ordered SnS$_{0.8}$Se$_{1.2}$ in P3m1, $\mathrm{Sb_{Sn}}$ (site 4 of 5), 1 in 15 by DFT (LDA) (remark: doubtful: it includes the strain energy of another functional's geometry) => substitution energy 0.81 eV
RuSn2 in I4/mcm, Os substituting for Ru, 1 in 8 by DFT-HSE06 (remark: doubtful: it includes the strain energy of another functional's geometry) => substitution energy 0.98 eV